DFT (r2SCAN) run on orthorhombic O5Sr2Zn3 in Immm, V_O^{0} (site 2 of 3), 50-atom supercell, elemental reference states finished: E_form = 4.48 eV
DFT-LDA run on tetragonal Al3MoSc4 in I4/mmm, V_Al^{0} (8-fold site), 32-atom supercell, elemental reference states (remark: doubtful: it includes the strain energy of another functional's geometry) finished: E_form = 2.42 eV
GAM run on tetragonal Al6Co2Ni3Ru in I4mm, Co_Ni^{0} (site 3 of 3), 24-atom supercell, elemental reference states (remark: doubtful: it includes the strain energy of another functional's geometry) finished: E_form = 0.33 eV
DFT (PBEsol) run on tetragonal IrNiSi in P4/nmm, Si_Ni^{0}, 24-atom supercell, elemental reference states finished: E_form = -0.02 eV
r²SCAN+SOC run on tetragonal Pd9Sb2Ta in P4/mmm, Ta_Sb^{0}, 24-atom supercell, elemental reference states (remark: doubtful: it includes the strain energy of another functional's geometry) finished: E_form = 0.14 eV
DFT (r2SCAN) run on trigonal Ga3In3N8Sc2 in P3m1, Sc_In^{0} (site 3 of 3), 48-atom supercell, elemental reference states finished: E_form = -3.67 eV
DFT (r2SCAN) run on MgTl2SnS4 in I-42m, neutral Sn vacancy, 32-atom cell, from the pure elements (remark: doubtful: the cell's symmetry or starting geometry may have kept it from a lower structure) finished: E_form = 6.08 eV
SevenNet-l3i5 (machine-learned potential) run on orthorhombic Ge4Hf2Ni4Ti in Immm, V_Hf^{0}, 33-atom supercell, elemental reference states finished: E_form = 2.84 eV
mBEEF run on C15b MgNi4Pr, Mg_Ni^{0}, 24-atom supercell, elemental reference states (remark: doubtful: it includes the strain energy of another functional's geometry) finished: E_form = 0.55 eV
DFT (PBEsol) run on trigonal Al3CuGe2Y3 in P31m, V_Y^{0}, 27-atom supercell, elemental reference states finished: E_form = 3.20 eV
r²SCAN+D4 run on tetragonal Bi2InSr in P4/mmm, In_i^{0}, 32-atom supercell, elemental reference states finished: E_form = 0.51 eV
r²SCAN+rVV10 run on trigonal GeS7Sb4 in P-3m1, V_S^{0} (site 1 of 4), 36-atom supercell, elemental reference states (remark: doubtful: it includes the strain energy of another functional's geometry) finished: E_form = 1.15 eV